Computed values

* α-quartz SiO$_2$ (P3$_2$21), As replacing Si complexed with P replacing Si, charge -1, spin 1/2, about C1 symmetry, nucleus: Si with 4 O at 1.59 to 1.63 Å, 3.11 Å from the atom with the most spin: DD-PBE0 on HSE06 geometries (remark: this charge is never the stable one; the isotropic part lacks core polarization) ²⁹Si Fermi contact term -13.9 MHz, ²⁹Si dipolar hyperfine coupling T (A∥ = a$_{iso}$ + 2T) -1.26 MHz
* β-Si3N4 (P63/m), vacancy of N next to interstitial H, charge -3, spin 1/2, on the N site with 3 Si at a mean 1.74 Å, about Cs symmetry, nucleus: Si with 3 N at 1.83 Å and 1 Si at 2.38 Å, 2.38 Å from the atom with the most spin, mean of 2 alike: PBEsol on HSE06 geometries (remark: the isotropic part lacks core polarization) ²⁹Si Fermi contact term -102 MHz, ²⁹Si dipolar hyperfine coupling T (A∥ = a$_{iso}$ + 2T) -17.1 MHz
* diamond cubic Si (Fd$\bar{3}$m), substitutional Fe dopant, charge -1, spin 5/2, about Td symmetry, nucleus: Si with 4 Si at 2.35 to 2.36 Å, 5.94 Å from the atom with the most spin, mean of 12 alike: r2SCAN on HSE06 geometries (remark: the isotropic part lacks core polarization) ²⁹Si Fermi contact term -3.92 MHz, ²⁹Si dipolar hyperfine coupling T (A∥ = a$_{iso}$ + 2T) -0.57 MHz
* 3C-SiC (F$\bar{4}$3m), O replacing C complexed with a Si vacancy defect, 3C polytype, charge 0, spin 1, about C3v symmetry, nucleus: Si with 4 C at 1.88 to 1.89 Å, 4.66 Å from the atom with the most spin, mean of 6 alike: r2SCAN on HSE06 geometries (remark: the isotropic part lacks core polarization) ²⁹Si Fermi contact term -1.94 MHz, ²⁹Si dipolar hyperfine coupling T (A∥ = a$_{iso}$ + 2T) -0.47 MHz
* sinoite (Si$_2$N$_2$O), Ge replacing Si, charge -1, spin 1/2, about C1 symmetry, nucleus: Si with 1 O at 1.64 Å and 3 N at 1.67 to 1.73 Å, 3.01 Å from the atom with the most spin: DD-PBE0 on HSE06 geometries (remark: this charge is never the stable one; the isotropic part lacks core polarization) ²⁹Si Fermi contact term 7.62 MHz, ²⁹Si dipolar hyperfine coupling T (A∥ = a$_{iso}$ + 2T) -1.12 MHz
* zinc-blende Si$_{0.5}$Ge$_{0.5}$, interstitial Si, an ordered alloy, charge -1, spin 1/2, about C1 symmetry, nucleus: Si with 1 Si at 2.35 Å and 3 Ge at 2.41 Å, 4.34 Å from the atom with the most spin: r2SCAN on HSE06 geometries (remark: the state is in doubt; probably depends on the cell's size; the isotropic part lacks core polarization) ²⁹Si Fermi contact term -108 MHz, ²⁹Si dipolar hyperfine coupling T (A∥ = a$_{iso}$ + 2T) -2.69 MHz